When W(NtBu)2(NMe2)2 adsorbed on α-cristobalite SiO2(101) with 4.9 Si-CH3 per nm² (coverage 0.61 per nm², intact) is calculated with RPBE-D3//r²SCAN+rVV10 (remark: not checked against measurements), the adsorption energy (negative if bound) is -0.69 eV.

When SiI3OCH(CH3)2 adsorbed on Si/Ti-terminated C54-TiSi2(131) (axes a < b < c) is calculated with optB88-vdW//rev-vdW-DF2 (remark: the same calculation in rev-vdW-DF2 missed its lab check; an adsorbate has partly split; some starts fell apart, so it may be short-lived), the adsorption energy (negative if bound) is -2.98 eV and the formation energy (against CH4(g), H2O(g), SiH4(g), HI(g) and H2(g)) is -3.96 eV.

When CH3CH2OH adsorbed on Mo(110) precovered with 10.7 F per nm² (1.12 nm² cell) is calculated with optB88-vdW//rev-vdW-DF2 (remark: the same calculation in rev-vdW-DF2 missed its lab check on clean surfaces; the layer has a lower arrangement that the search missed), the adsorption energy (negative if bound) is -1.37 eV and the change in adsorption energy from the clean surface (positive if weaker) is -0.41 eV.

We ran rev-vdW-DF2//r²SCAN+rVV10 on aniline adsorbed on bare β-Si3N4(0001) (coverage 0.67 per nm², intact) (remark: not checked against measurements; the surface is metastable, as it has a lower form) and found that its adsorption energy (negative if bound) is -3.81 eV.

When CF adsorbed on clean Ge(100)-(2×2), primitive cell, buckled dimers (coverage 0.78 per nm², intact) is calculated with ωB97M-V//r²SCAN+rVV10 (remark: the same calculation in r2SCAN+rVV10 missed its lab check; at best metastable, as a reacted form is lower in r2SCAN+rVV10), the adsorption energy (negative if bound) is -2.10 eV.

We ran HSE06-D3//r²SCAN+rVV10 on AlCl₃/GaN(0001) with NH₂ and NH₃ on the top-layer Ga atoms in a 3:1 ratio (coverage 0.95 per nm², intact) (remark: not checked against measurements; the slab has an unscreened polarization field; counts from the monomer, though the vapour can be largely dimers) and found that its adsorption energy (negative if bound) is -2.04 eV.

When Al(CH₃)₃ on the Al/Rh-terminated (110) surface of RhAl is calculated with r²SCAN+rVV10//rev-vdW-DF2 (remark: the same calculation in rev-vdW-DF2 missed its lab check), the adsorption energy (negative if bound) is -1.67 eV and the formation energy (against Al(s), CH4(g) and H2(g)) is 0.51 eV.

We ran optB88-vdW//rev-vdW-DF2 on SiO adsorbate on RuAl(100), Al-terminated (remark: the same calculation in rev-vdW-DF2 missed its lab check) and found that its adsorption energy (negative if bound) is -2.52 eV and its formation energy (against H2O(g), SiH4(g) and H2(g)) is -1.29 eV.